DFT results

According to r2SCAN, trigonal LaPdIrO6 (No. 163) has an electric field gradient (EFG) Vzz at lanthanum nuclei of -8.12 ×10²¹ V/m², an EFG asymmetry (La) of 0.00, a magnitude of CQ(La) of 40.4 MHz, a highest zero-field quadrupole resonance frequency of the La nuclei of 8.67 MHz, an electric field gradient (EFG) Vzz at oxygen nuclei of -9.34 ×10²¹ V/m² and an EFG asymmetry (O) of 0.60.